First-principles data

1. amorphous phase of In-Ga-Zn-O with 5:1:3 cation stoichiometry, O atom (neighbours In at 2.04 Å (which has 5 O), In at 2.04 Å (5 O), In at 2.13 Å (6 O); 2.35 Å from the defect) at an O vacancy (charge +2; the missing O was bonded to 3 In and 1 Zn; nearest metals In at 2.3 Å, In at 2.7 Å, Zn at 2.7 Å, In at 2.8 Å and In at 3.4 Å), broadening of 1 eV, energy axis shifted so the ZnO peak matches experiment: LAK with a full core hole on r2SCAN geometries (remark: not checked against measurements; a learned potential made the glass; includes a lasting rearrangement of the glass) cross section at the 1st of 3 maxima in the O K-edge NEXAFS spectrum 0.89 Mb, O K-edge XANES peak height (absolute cross section, 2nd of 3 peaks) 0.67 Mb, O K-edge absorption cross section at the 3rd of 3 peaks 0.41 Mb
2. amorphous phase of In-Ga-Zn-O with 1:2:1 cation stoichiometry, O atom (neighbours Zn at 1.93 Å (which has 4 O), In at 2.04 Å (5 O), In at 2.20 Å (6 O)), pristine, quenched model 1, 1 eV broadening, energies calibrated against the measured ZnO peak: r2SCAN with half a core hole (remark: not checked against measurements; a learned potential made the glass) cross section at the 1st of 3 maxima in the O K-edge NEXAFS spectrum 1.15 Mb, O K-edge XANES peak height (absolute cross section, 2nd of 3 peaks) 0.74 Mb, O K-edge absorption cross section at the 3rd of 3 peaks 0.66 Mb
3. amorphous phase of In-Ga-Zn-O with 4:1:1 cation stoichiometry, mean spectrum of 32 random O atoms, no defects present, broadening width 1 eV, energy scale anchored to the peak measured in ZnO: r2SCAN with a full core hole (remark: not checked against measurements; a learned potential made the glass) cross section at the 1st of 2 maxima in the O K-edge NEXAFS spectrum 0.93 Mb, O K-edge XANES peak height (absolute cross section, 2nd of 2 peaks) 0.77 Mb
4. InGaZnO₄ (amorphous, quench rate = 3 K/ps), O atom (neighbours Ga at 1.82 Å (which has 4 O), Zn at 1.98 Å (5 O), Zn at 2.03 Å (4 O), In at 2.24 Å (6 O); 2.3 Å from the defect) at an O vacancy (charge +2; the missing O was bonded to 2 Ga and 2 Zn; nearest metals Ga at 2.1 Å, Zn at 2.2 Å, Zn at 2.3 Å, Ga at 2.3 Å and In at 3.4 Å), broadening of 1 eV, energy axis shifted so the ZnO peak matches experiment: LAK with a full core hole on r2SCAN geometries (remark: not checked against measurements; a learned potential made the glass) cross section at the 1st of 2 maxima in the O K-edge NEXAFS spectrum 0.97 Mb, O K-edge XANES peak height (absolute cross section, 2nd of 2 peaks) 0.78 Mb
5. amorphous phase of In-Ga-Zn-O with 5:1:6 cation stoichiometry, O atom (neighbours Zn at 1.91 Å (which has 4 O), In at 2.06 Å (5 O), In at 2.20 Å (6 O), Zn at 2.26 Å (5 O)), pristine, quenched model 2, 1 eV broadening, energies calibrated against the measured ZnO peak: r2SCAN with a full core hole (remark: not checked against measurements; a learned potential made the glass) cross section at the 1st of 3 maxima in the O K-edge NEXAFS spectrum 0.82 Mb, O K-edge XANES peak height (absolute cross section, 2nd of 3 peaks) 0.73 Mb, O K-edge absorption cross section at the 3rd of 3 peaks 0.65 Mb
6. amorphous In-Ga-O with In:Ga = 1:1, mean spectrum of 8 random O atoms, pristine, quenched model 3, 1 eV broadening, energies calibrated against the measured ZnO peak: r2SCAN with a full core hole (remark: not checked against measurements; a learned potential made the glass) cross section at the 1st of 2 maxima in the O K-edge NEXAFS spectrum 1.02 Mb, O K-edge XANES peak height (absolute cross section, 2nd of 2 peaks) 0.82 Mb
7. amorphous In-Zn-O with In:Zn = 1:1, O atom (neighbours Zn at 1.92 Å (which has 4 O), Zn at 1.96 Å (4 O), Zn at 2.04 Å (5 O), In at 2.21 Å (5 O)), pristine, quenched model 4, 1 eV broadening, energies calibrated against the measured ZnO peak: LAK with a full core hole on r2SCAN geometries (remark: not checked against measurements; a learned potential made the glass) cross section at the 1st of 3 maxima in the O K-edge NEXAFS spectrum 0.96 Mb, O K-edge XANES peak height (absolute cross section, 2nd of 3 peaks) 0.83 Mb, O K-edge absorption cross section at the 3rd of 3 peaks 0.58 Mb
8. amorphous phase of In-Ga-Zn-O with 10:1:1 cation stoichiometry, O atom (neighbours Zn at 1.97 Å (which has 4 O), In at 2.13 Å (6 O), Ga at 2.15 Å (5 O), In at 2.21 Å (5 O)), pristine, quenched model 2, 1 eV broadening, energies calibrated against the measured ZnO peak: LAK with a full core hole on r2SCAN geometries (remark: not checked against measurements; a learned potential made the glass) cross section at the 1st of 2 maxima in the O K-edge NEXAFS spectrum 1.01 Mb, O K-edge XANES peak height (absolute cross section, 2nd of 2 peaks) 0.80 Mb